unsupported (111) nanosheet comprising 4 cationic layers of orthorhombic Pca21-HfO₂, polar axis c, 1×2 cell, with 1 × (O²⁻ added on the positive face and O²⁻ taken off on the negative face) per 90 Å² cell | r2SCAN+rVV10 (remark: not checked against measurements) | γ_surf (mean of both faces) 1.68 J/m^2 | E_rel (reference: bulk monoclinic P21/c) 634.4 meV per cation | polymorph energy of the bulk from which the slab was cut, measured from the monoclinic (P21/c) bulk 44.8 meV per cation | total-energy difference from the pristine slab per charge pair introduced at the surfaces (negative = stabilizing) -0.453 eV | difference in vacuum energy level, positively poled face minus negatively poled face 0.36 eV | change in ionization potential relative to the bare film (from the bulk VBM, averaged over both surfaces) 0.06 eV
free-standing (010) slab of antipolar orthorhombic (Pbca) ZrO₂ with 6 cation layers, indexed on a 10.1 × 5.3 × 5.1 Å cell, with 2 × (O replaced by 2 F) on each face per 51 Å² cell | PBEsol on r2SCAN+rVV10 geometries (remark: not checked against measurements) | γ_surf (mean of both faces, relative to the crystal and free HF and H2O at 0 K) -0.05 J/m^2 | E − E_ref (ref.: bulk monoclinic P21/c with isolated HF and H₂O at 0 K) 27.4 meV per cation | polymorph energy of the bulk from which the slab was cut, measured from the monoclinic (P21/c) bulk 41.0 meV per cation | oxygen-to-fluorine substitution energy of the bare film per O replaced by 2 F (reactant HF, byproduct H₂O, negative if favorable) -2.599 eV | magnitude of the vacuum potential step across the slab 0.00 eV
a free-standing (100) film of 6 cation layers cut from antipolar orthorhombic (Pbca) Hf0.5Zr0.5O2, indexed on a 10.0 × 5.2 × 5.1 Å cell, Hf and Zr in alternate planes, 1×2 cell, bare | r2SCAN+rVV10 (remark: not checked against measurements) | γ_surf (mean of both faces) 2.23 J/m^2 | E_rel (reference: bulk monoclinic P21/c) 638.0 meV per cation | polymorph energy of the bulk from which the slab was cut, measured from the monoclinic (P21/c) bulk 21.6 meV per cation | magnitude of the vacuum potential step across the slab 0.00 eV
freestanding anatase (I41/amd) TiO₂ (001) slab with 6 cation layers, 2×2 cell, with 1 H2O taken up on each face per 57 Å² cell | one-shot HSE06 on r2SCAN+rVV10 orbitals and geometries (remark: the same calculation in r2SCAN+rVV10 missed its lab check) | γ_surf (mean of both faces, relative to the crystal and free H2O at 0 K) 0.70 J/m^2 | adsorption energy per H₂O relative to the bare film (negative if favorable) -1.357 eV